DFT results

Crystal & Space group & System & Theory & Result \\
\hline
BaSbAs & Amm2 & at 4.5 GPa & hybrid DFT (HSE06) & calculated bandgap energy 0.00 eV \\
Nb$_{3}$CrC$_{4}$ & Pm$\bar{3}$m, cubic & under biaxial strain of -1% in the (001) plane & AM05 & electronic density of states near the Fermi level (within about 0.2 eV) 0.380 states/eV per atom; degree of spin polarisation around E$_{F}$ 7.43 %; maximum local spin moment 1.992 Bohr magnetons; strain energy per atom 5.402 meV/atom; mean in-plane normal stress in the tension-positive convention -8.141 GPa \\
ZrAuCu4 & F-43m & -0.8% biaxial strain in the (111) plane & PET-MAD-S 1.6 (machine-learned potential) & lowest optical-branch frequency at the BZ center (negative for an imaginary mode) 102.0 cm-1 \\
Pt$_{4}$Pd$_{4}$MgCd & C2/m, monoclinic & - & DFT (r2SCAN) & cell volume per atom 15.5 Å³/atom \\
Na$_{3}$HgF$_{6}$ & R3, rhombohedral & under 12 GPa pressure & DFT-PBEsol & lowest optical-branch frequency at the BZ center (negative for an imaginary mode) 65.94 cm-1 \\
CoPt$_{2}$Ni & P2/m, monoclinic & +2.4% (001) biaxial strain, out-of-plane dimension fixed & hybrid DFT (HSE06) & lowest optical-branch frequency at the BZ center (negative for an imaginary mode) 95.17 cm-1 \\
TlInS & Cmcm, orthorhombic & under biaxial strain of -0.8% in the (001) plane & DFT-PBEsol & electronic density of states near the Fermi level (within about 0.2 eV) 0.200 states/eV per atom; strain energy per atom 0.915 meV/atom; mean in-plane normal stress in the tension-positive convention -0.705 GPa \\
In$_{2}$AlNAs$_{2}$ & P3m1, trigonal & - & r2SCAN+SOC & electronic density of states near the Fermi level (within about 0.2 eV) 0.077 states/eV per atom \\